DFT results

rVV10 predicts that C2H4N2S2 [P21/c] (1 GPa) (remark: without LO-TO splitting) has a highest optical phonon frequency at Γ of 3084 cm⁻¹.

PBEsol gives AlNiSc2O6 [R3] a D(E) averaged from about 0.2 eV below to about 0.2 eV above EF of 0.416 states/eV per atom, a spin polarization P close to the Fermi level of 100 % and a maximum site-projected spin moment of 0.737 Bohr magnetons.

optB88-vdW gives ordered Mg1.5Zn0.5PbS2Se [P1] a calculated smallest direct gap of 2.116 eV.

rSCAN predicts that Nb3TaMo4 [P4/mmm] has a calculated energy gap of 0.0 eV.

PET-OMat-S (machine-learned potential) gives Al5GaP5N [P3m1] a Voigt–Reuss–Hill shear modulus of 42.36 GPa, a modulus of elasticity (Hill average) of 109.4 GPa, a c11 of 140.9 GPa, a c12 of 66.83 GPa, a c13 of 46.00 GPa and a c33 of 189.7 GPa.

PBEsol gives Sr3Li2Zn2Sb4 [P-3m1] a formation enthalpy of -0.7 eV per atom.

HSE06+D3 predicts that N [C2/c] has an a of 6.299 Å, a lattice parameter b of 4.083 Å, a c of 6.932 Å, a ρ_calc of 1.101 g/cm3, a mean distance to the closest neighbouring atom of 1.102 Å and a ∠(a, c) of the conventional cell of 108.6 degrees. In the lab, N2 (solid, Pa-3) shows a density of 1.026 g/cm³ (solid, low temperature).

r2SCAN gives K2LiScBr6 [I4/m] (remark: doubtful) an electron effective mass m* of 2.87 m_e.

MACE-MPA-0 (machine-learned potential) gives FeCoSi [P63/mmc] a V/N of 11 Å^3/atom.

optPBE-vdW gives RuY6O12 [R-3] a formation enthalpy of -3.3 eV per atom.

PBEsol+DMFT predicts that Ni3InSnS2 [R-3m] (+1.5% biaxial strain in the (0001) plane, other dimensions held) has a long-time d-shell moment in the paramagnet (maximum over sites) of 0.062 Bohr magnetons, a max. instantaneous d moment of 0.985 Bohr magnetons and a mass enhancement m*/m of 1.231.

r2SCAN predicts that InAu2 [Pnma] (constrained to the Pd2In lattice) has a calculated energy gap of 0.0 eV.

PET-OMat-S (machine-learned potential) gives β-manganese pyrovanadate [C2/m] (under biaxial strain of -0.8% in the (001) plane) a wavenumber of the lowest-lying optical phonon at the Brillouin zone centre (negative if imaginary) of 66.65 cm⁻¹.

PBEsol predicts that Al3CuAs2S2 [P-4m2] has a Debye temperature from elastic wave velocities of 383.4 K.

MACE-MPA-0 (machine-learned potential) predicts that Ni5Co [Cmmm] has a K0 of 218 GPa.

CHGNet 0.3.0 (machine-learned potential) gives Pt5Pd [C2/m] (-2.25% uniaxial deformation along [010]) an E_strain of 2.247 meV atom⁻¹ and an axial stress under uniaxial loading (tensile positive) of -1.946 GPa.